With rev-vdW-DF2 on r2SCAN+rVV10 geometries, we obtain for single Fe atom on free-standing monolayer 1H-WSe2 with a V_WSe6 vacancy complex (one W and its six Se neighbours missing) (remark: the same calculation in r2SCAN+rVV10 missed its lab check; the empty opening is metastable) an E_ads at the most favorable site, referenced to the isolated atom, positive for binding of 5.34 eV and a relative energy of the deepest site (zero: adatom on pristine sheet) of -3.80 eV.

Calculations on gaseous Ge(NH2)2 (name: diamidogermanium) with CCSD(T)//ωB97X-D3(BJ) (remark: not checked against measurements) yield a vertical ionization energy of 9.42 eV and an IP_ad of 8.73 eV.